Computed values

Formula, Case, Theory, Remark, Result
polar orthorhombic (Pca21) HfO2 with Al on 6.25% of the cation sites and Nb on 6.25% of the cation sites, "cell relaxed to zero stress, single Hf28Al2Nb2O64 SQS, all units switched together via the tetragonal structure", LDA, the same calculation in r2SCAN+rVV10 missed its lab check; the tetragonal structure is distorted; real films switch at far lower fields, "ideal coercive field from the steepest point of the switching energy profile, forward 13.6 MV/cm; Ec,int from the path's maximum slope, backward direction 15.2 MV/cm"
gas-phase dissociative electron attachment e⁻ + ZnCl2(OMe2) → ZnCl(OMe2)⁻ (as loosely held pieces) + Cl, -, B2GP-PLYP-D3(BJ)//ωB97X-D3(BJ), not checked against measurements, 0 K thermochemical threshold energy 2.74 eV